First-principles data

With SCAN, we obtain for the trigonal GaN2Sc (11-20) surface (P3m1) (10.2 Å slab) (remark: doubtful: it includes the strain energy of another functional's geometry) a γ_surf of 1.45 J m⁻².
Calculations on the (001) surface of Co2Ni2Cu (Immm) (18.6 Å film) with GGA-PBEsol yield a γ_surf of 2.91 J m⁻².